{"formula": "CuIn3P2S2(001) slab", "sg": "P-4m2", "xc": "r²SCAN", "ionisation energy [eV]": 6.29}